Simulation summary

Zr2Al3 (Fdd2) by r2SCAN meta-GGA → logarithmic average phonon frequency ω_log in r2SCAN 19.4 meV, λ⟨ω²⟩ (r2SCAN) 187 meV²
CoBe2Si (I4/mmm) by r2SCAN meta-GGA → logarithmic average phonon frequency ω_log in r2SCAN 21.8 meV, λL (clean limit, r2SCAN) 46 nm, ξ_clean (r²SCAN) 43 nm, spread of SC gap Δ(k) over the FS, r2SCAN 82 %, λ⟨ω²⟩ (r2SCAN) 849 meV²